DFT results

formula	space group	system	method	strain energy E_s [meV atom⁻¹]	longitudinal stress in uniaxial tension (+) or compression (−) [GPa]
Al1 Ga3 N4	Cm, no. 8	-1.2% uniaxial deformation along [001]	PBEsol	1.512	-3.538